Task: estimate the PBE+D3(BJ) result for Pt3S2Se4 [P3m1] (+0.5% isotropic strain within the (0001) plane).
Answer: ε⊥ (normal to the (0001) plane) -0.729 %

Task: estimate the revTPSS result for GaInAsSb [R3m] (uniaxial strain ∥ [0001]: +1.5%).
Answer: V/N 29 Å^3/atom

Task: estimate the vdW-DF2 result for CdMnTe2 [Cm] (+2.25% [100]/[010] shear strain).
Answer: conduction-band effective mass 0.13 m_0

Q: What does RPBE give for Ca2AuGaO4 [P4/mmm]?
A: The E_f is -1.6 eV per atom.

Task: estimate the r²SCAN result for Fe6Co5Ni [Cmmm] (-0.5% isotropic strain within the (001) plane).
Answer: total magnetic moment per atom 2.3 μB per atom

Q: What does GFN1-xTB (tight binding) give for Al7As6Sb [I-4m2]?
A: The V/N is 22 Å^3/atom.

Task: estimate the GGA-PBEsol result for NbVO5 [Cm] (-0.8% isotropic strain within the (001) plane).
Answer: min. optical phonon freq. at Γ (imag. as negative) 103.4 cm⁻¹, ⟨ε∞⟩ 5.693 and isotropically averaged refractive index n(λ → ∞) 2.386

Task: estimate the GGA-PBEsol result for NaBiOTe [P4/nmm].
Answer: V/N 22 Å^3/atom

Q: What does GGA-PBEsol give for ordered CdS0.25Se0.75 [Pmmm] (remark: doubtful)?
A: The density of states within about 0.2 eV of the Fermi energy is 0.158 states/eV per atom.

Task: estimate the SevenNet-0 (machine-learned potential) result for Ca3BiPO8 [R3m].
Answer: min. optical phonon freq. at Γ (imag. as negative) -206.5 cm⁻¹

Q: What does SevenNet-l3i5 (machine-learned potential) give for Fe6PtGe [P4/mmm] (remark: doubtful: it relaxed to a cell whose proportions differ from the given one's by over 8%)?
A: The bulk modulus K is 134 GPa.

Q: What does GGA-PBEsol give for FePtNi6 [P4/mmm] (+2.25% [100]/[001] shear strain)?
A: The mean distance to the closest neighbouring atom is 2.448 Å, the shortest bond length from Ni to its first coordination sphere is 2.425 Å and the distance from nickel to the furthest atom in its first coordination sphere is 2.595 Å.

Q: What does rVV10 give for Ge4S2TeSe [Pm]?
A: The E_f is -0.3 eV per atom.

Task: estimate the LDA result for ordered Al0.5Ga0.5As [Pmc21].
Answer: V/N 22 Å^3/atom

Q: What does GGA-PBEsol give for TaWMo2C4 [P-6m2] (uniaxial strain ∥ [1-100]: +1.5%)?
A: The average strain perpendicular to the loading direction is -0.643 %.

Task: estimate the HSE06@PBE result for chalcopyrite MgGeAs2.
Answer: theoretical band gap 1.4 eV

Task: estimate the GGA-PBE result for CrMnSi2 [P21] (uniaxial strain ∥ [010]: +3%).
Answer: distance from manganese to the furthest atom in its first coordination sphere 2.868 Å and average strain perpendicular to the loading direction -0.689 %

Task: estimate the r²SCAN result for ScIn3O6 [Cm].
Answer: V/N 13 Å^3/atom

Task: estimate the PET-OMat-S (machine-learned potential) result for VTiSi4 [F222].
Answer: E_f -0.5 eV per atom

Q: What does GGA-PBEsol give for Sc4IrPtGa2 [R-3m] (-0.8% isotropic strain within the (0001) plane)?
A: The cell parameter a is 4.584 Å, the lattice parameter c is 22.78 Å, the ρ is 8.488 g cm⁻³, the mean distance to the closest neighbouring atom is 2.808 Å, the shortest bond length from Sc to its first coordination sphere is 2.804 Å and the distance from scandium to the furthest atom in its first coordination sphere is 2.872 Å.

Task: estimate the PBE+U result for BaSr2Co3O6 [P6322].
Answer: V/N 18 Å^3/atom

Task: estimate the LDA result for AgFeO2 [Cmcm].
Answer: total magnetic moment per atom 0.0 μB per atom

Q: What does MACE-MPA-0 (machine-learned potential) give for PbSrSn2O6 [I-42m] (remark: without LO-TO splitting)?
A: The highest phonon wavenumber at q = 0 (without LO–TO splitting) is 671 cm⁻¹.

Q: What does HSE03 give for K2NiF4-type Ca2GeO4 (at p = 15 GPa)?
A: The theoretical min. direct gap is 6.299 eV.